Compound	System	Method	P-Al distance at the transition state (a bond that the reaction forms) [Å]	H-As distance at the transition state (a bond that the reaction forms) [Å]	P-H distance at the transition state (a bond that the reaction breaks) [Å]	Lower bound on the transition state's imaginary frequency [cm-1]
clean AlAs(110)	reaction PH2C(CH3)3(g) → PHC(CH3)3* + H* (dissociative adsorption; PHC(CH3)3 goes to the Al atom and H to the As atom) at two bonded surface atoms (bare Al and bare As), 1.36 nm² cell	r²SCAN+rVV10	2.37	1.69	1.91	690